Computed values

* clean Cu(111) surface, (cyclopentadienyl)tris(dimethylamido)hafnium adsorbed on a full inhibitor layer of acetic acid (bound by AcOH → C2H3O2* + ½ H2; 6.7 per nm²), less one molecule per cell,, 1.48 nm² of surface per supercell: r²SCAN+rVV10 nearest-neighbor distance from the molecule's H to inhibitor C 2.45 Å, vertical position of the precursor's Hf atom relative to the topmost non-hydrogen atom of the unperturbed layer, positive above 2.7 Å, net Bader charge on the adsorbed molecule 0.01 e